{"formula": "ordered CaSn0.5Ge0.5F4", "sg": "P4mm", "xc": "DFT-LDA", "remark": "doubtful", "hole effective mass mh* harmonically averaged over directions [mₑ]": 2.610}
{"formula": "MgO", "sg": "Fm-3m", "case": "+1.5% uniaxial strain along [110]", "xc": "PW91", "hole effective mass mh* harmonically averaged over directions [mₑ]": 0.850, "energy relative to the unstrained structure [meV atom⁻¹]": 2.005, "stress along the uniaxial loading direction (positive for tension) [GPa]": 4.299}
{"formula": "ordered K0.5Li0.5NbO3", "sg": "R3m", "xc": "SCAN", "remark": "doubtful", "hole effective mass mh* harmonically averaged over directions [mₑ]": 2.076}
{"formula": "AlIn2BN4", "sg": "Cm", "xc": "r²SCAN", "remark": "doubtful", "hole effective mass mh* harmonically averaged over directions [mₑ]": 1.448}
{"formula": "TiSi2O6", "sg": "C2", "xc": "r2SCAN+rVV10", "remark": "doubtful", "hole effective mass mh* harmonically averaged over directions [mₑ]": 3.071}
{"formula": "B1 calcium selenide", "case": "under 0.5 GPa pressure", "xc": "PW91", "hole effective mass mh* harmonically averaged over directions [mₑ]": 0.404}
{"formula": "aluminium tantalate", "sg": "Cmc21", "case": "(001) biaxial strain, ε = -0.75%", "xc": "r²SCAN", "remark": "doubtful", "hole effective mass mh* harmonically averaged over directions [mₑ]": 1.331}
{"formula": "Tl2As2HfS6", "sg": "P-3", "xc": "GGA-PBE", "hole effective mass mh* harmonically averaged over directions [mₑ]": 0.580, "polycrystalline shear modulus in the Voigt-Reuss-Hill approximation [GPa]": 13.59, "Hill-averaged Young's modulus [GPa]": 34.92, "single-crystal elastic constant C11 [GPa]": 67.87, "single-crystal elastic constant C12 [GPa]": 27.95}
{"formula": "Si6GeC5", "sg": "P31m", "case": "-1.5% uniaxial strain along [11-20]", "xc": "LAK", "hole effective mass mh* harmonically averaged over directions [mₑ]": 0.533}
{"formula": "SnPt2S6", "sg": "P-31m", "case": "-2% biaxial strain in the (0001) plane", "xc": "rev-vdW-DF2", "remark": "doubtful", "hole effective mass mh* harmonically averaged over directions [mₑ]": 0.966}
{"formula": "Zr3Se2S4", "sg": "P-1", "xc": "optB88-vdW", "hole effective mass mh* harmonically averaged over directions [mₑ]": 0.691}
{"formula": "yttrium niobate", "sg": "P-4m2", "xc": "revPBE", "hole effective mass mh* harmonically averaged over directions [mₑ]": 1.425}
{"formula": "Mg2PbSSe2", "sg": "P-3m1", "xc": "GGA-PBE", "hole effective mass mh* harmonically averaged over directions [mₑ]": 0.354, "polycrystalline shear modulus in the Voigt-Reuss-Hill approximation [GPa]": 32.21, "Hill-averaged Young's modulus [GPa]": 81.62, "single-crystal elastic constant C11 [GPa]": 93.04, "single-crystal elastic constant C12 [GPa]": 38.37}
{"formula": "ordered W0.75Mo0.25Se1.75Te0.25", "sg": "Cm", "xc": "GGA-PBE", "hole effective mass mh* harmonically averaged over directions [mₑ]": 0.956}
{"formula": "LiNbO3-type MgTiO3", "sg": "R3c", "xc": "r2SCAN+rVV10", "hole effective mass mh* harmonically averaged over directions [mₑ]": 1.880, "polycrystalline shear modulus in the Voigt-Reuss-Hill approximation [GPa]": 92.54, "Hill-averaged Young's modulus [GPa]": 237.3, "single-crystal elastic constant C11 [GPa]": 339.7, "single-crystal elastic constant C12 [GPa]": 133.5}
{"formula": "ZrSi2N4", "sg": "Pm", "case": "-3.6% strain applied along the [010] axis", "xc": "r²SCAN", "remark": "doubtful", "hole effective mass mh* harmonically averaged over directions [mₑ]": 1.310}
{"formula": "GeSi7", "sg": "Amm2", "case": "+0.5% biaxial strain in the (100) plane", "xc": "optB86b-vdW", "hole effective mass mh* harmonically averaged over directions [mₑ]": 0.198}
{"formula": "ordered CdS0.25Se0.75", "sg": "Cm", "case": "+1% strain applied along the [010] axis", "xc": "GGA-PBEsol", "hole effective mass mh* harmonically averaged over directions [mₑ]": 0.191, "energy relative to the unstrained structure [meV atom⁻¹]": 0.336, "stress along the uniaxial loading direction (positive for tension) [GPa]": 0.443}
{"formula": "InKTe2", "sg": "I4/mcm", "case": "(110) biaxial strain, ε = +3%", "xc": "GGA-PBE", "hole effective mass mh* harmonically averaged over directions [mₑ]": 0.672, "energy relative to the unstrained structure [meV atom⁻¹]": 7.182, "mean in-plane stress σ∥ (positive = tensile) [GPa]": 1.022}
{"formula": "ordered Ba0.5Sr0.5ZrO3", "sg": "Fm-3m", "case": "under 16 GPa pressure", "xc": "GGA-PBE", "remark": "doubtful", "hole effective mass mh* harmonically averaged over directions [mₑ]": 1.209}
{"formula": "HfGeO4", "sg": "I41/a", "case": "-1.5% biaxial strain in the (001) plane", "xc": "GGA-PBEsol", "remark": "doubtful", "hole effective mass mh* harmonically averaged over directions [mₑ]": 1.354, "energy relative to the unstrained structure [meV atom⁻¹]": 7.666}
{"formula": "Ag2TeO3", "sg": "C2/m", "case": "-3% uniaxial strain along [100]", "xc": "GGA-PBE", "remark": "doubtful: it relaxed to a cell whose proportions differ from the given one's by over 8%", "hole effective mass mh* harmonically averaged over directions [mₑ]": 1.271, "energy relative to the unstrained structure [meV atom⁻¹]": 0.635, "stress along the uniaxial loading direction (positive for tension) [GPa]": -0.340}
{"formula": "Hf3Si3N8", "sg": "R3", "xc": "GGA-PBEsol", "hole effective mass mh* harmonically averaged over directions [mₑ]": 1.515}
{"formula": "ordered GeS0.25Se0.5Te0.25", "sg": "Pm", "xc": "rev-vdW-DF2", "hole effective mass mh* harmonically averaged over directions [mₑ]": 0.312}
{"formula": "NbLiS3", "sg": "R3c", "case": "(0001) biaxial strain, ε = -4.5%", "xc": "r²SCAN", "hole effective mass mh* harmonically averaged over directions [mₑ]": 0.616, "energy relative to the unstrained structure [meV atom⁻¹]": 25.36, "mean in-plane stress σ∥ (positive = tensile) [GPa]": -4.856}
{"formula": "Sr3Zr2O7", "sg": "I4/mmm", "xc": "LAK", "hole effective mass mh* harmonically averaged over directions [mₑ]": 1.451}
{"formula": "Ga3AlO6", "sg": "Cm", "xc": "PBE+D3", "hole effective mass mh* harmonically averaged over directions [mₑ]": 3.397}
{"formula": "ordered Ga0.8Al0.2As", "sg": "I-4", "xc": "r2SCAN+rVV10", "hole effective mass mh* harmonically averaged over directions [mₑ]": 0.144}
{"formula": "Ge2PBr", "case": "sheet", "xc": "GGA-PBE", "hole effective mass mh* harmonically averaged over directions [mₑ]": 0.389}
{"formula": "AlNi2VO6", "sg": "R3", "xc": "GGA-PBE", "remark": "doubtful", "hole effective mass mh* harmonically averaged over directions [mₑ]": 2.080}
{"formula": "ordered Hf0.5Ti0.5SiO4", "sg": "Immm", "xc": "GGA-PBEsol", "hole effective mass mh* harmonically averaged over directions [mₑ]": 1.786}
{"formula": "zirconium orthosilicate", "sg": "Cmmm", "case": "under 6 GPa pressure", "xc": "PW91", "hole effective mass mh* harmonically averaged over directions [mₑ]": 1.716}